First-principles data

WU₂ (I4/mmm, #139), neutral uranium vacancy, 27-atom supercell; DFT (r2SCAN); mean outward displacement of first-shell atoms from the defect site -0.037 Å; largest displacement of a host atom 0.093 Å
Bi₂Sb₄Te₉ (P3m1, #156), neutral tellurium vacancy (site 3 of 9), 45-atom supercell; r2SCAN+D3(BJ); mean outward displacement of first-shell atoms from the defect site -0.159 Å; largest displacement of a host atom 0.454 Å
Sn₂CuPd₅ (Pbam, #55), neutral palladium vacancy (site 2 of 3), 32-atom supercell; DFT (r2SCAN); mean outward displacement of first-shell atoms from the defect site -0.041 Å; largest displacement of a host atom 0.111 Å
ZnPd₂CoSc₄ (R-3m, #166), neutral cobalt vacancy, 32-atom supercell; DFT (r2SCAN); mean outward displacement of first-shell atoms from the defect site 0.017 Å; largest displacement of a host atom 0.043 Å
Sn₃Pd₄Sr₂As (P-4m2, #115), neutral tin-on-palladium antisite defect (site 2 of 3), 30-atom supercell; DFT (r2SCAN); mean outward displacement of first-shell atoms from the defect site 0.195 Å; largest displacement of a host atom 0.204 Å
Ni3AuSb8 (R-3), neutral Sb-on-Au antisite, 48-atom cell; DFT (r2SCAN); mean outward displacement of first-shell atoms from the defect site 0.171 Å; largest displacement of a host atom 0.172 Å
Pt₃Y₈PSe₄ (R-3m, #166), neutral yttrium vacancy (next to 1 P, 2 Pt and 3 Se), 32-atom supercell; DFT (r2SCAN); mean outward displacement of first-shell atoms from the defect site -0.053 Å; largest displacement of a host atom 0.248 Å
Al₂Ti (I4₁/amd, #141), neutral titanium vacancy, 24-atom supercell; DFT (r2SCAN); mean outward displacement of first-shell atoms from the defect site -0.020 Å; largest displacement of a host atom 0.063 Å
Al₅Mn₂ (R-3m, #166), neutral aluminum vacancy (11-fold site), 28-atom supercell; DFT (PBEsol); mean outward displacement of first-shell atoms from the defect site -0.177 Å; largest displacement of a host atom 0.590 Å
CrV₄ (R-3m, #166), neutral chromium vacancy, 35-atom supercell; DFT (r2SCAN); mean outward displacement of first-shell atoms from the defect site -0.097 Å; largest displacement of a host atom 0.118 Å
Cu₂Pd (I4/mmm, #139), neutral copper-on-palladium antisite defect, 27-atom supercell; DFT (r2SCAN); mean outward displacement of first-shell atoms from the defect site -0.020 Å; largest displacement of a host atom 0.066 Å
K2NaTlI4 (P2/m), neutral I vacancy (next to 3 K, 2 Na and 1 Tl), 32-atom cell; DFT (r2SCAN); mean outward displacement of first-shell atoms from the defect site -0.042 Å; largest displacement of a host atom 0.735 Å
Sc₅CN₄ (I4/m, #87), neutral scandium vacancy (next to 2 C and 4 N), 30-atom supercell; DFT (r2SCAN); mean outward displacement of first-shell atoms from the defect site 0.133 Å; largest displacement of a host atom 0.165 Å
Ni₄La₂GeP₃ (P4mm, #99), neutral phosphorus-on-nickel antisite defect (next to 2 Ge and 2 P), 30-atom supercell; DFT (r2SCAN); mean outward displacement of first-shell atoms from the defect site 0.194 Å; largest displacement of a host atom 0.482 Å
SbP₅ (Cm, #8), neutral phosphorus vacancy (site 2 of 5), 60-atom supercell; r2SCAN+D3(BJ); mean outward displacement of first-shell atoms from the defect site -0.264 Å; largest displacement of a host atom 0.706 Å
HfTi9Ge6 (P312), neutral Hf-on-Ti antisite (site 1 of 4), 32-atom cell; DFT (r2SCAN); mean outward displacement of first-shell atoms from the defect site 0.015 Å; largest displacement of a host atom 0.071 Å